{"formula": "AlIn3Se8", "sg": "Cm", "xc": "PET-OMat-S+D3(BJ) (machine-learned potential)", "remark": "doubtful: the cell and its end members may not have kept one structure", "mixing energy relative to InSe2 and AlSe2 in the C2/m structure [meV atom⁻¹]": 16.80}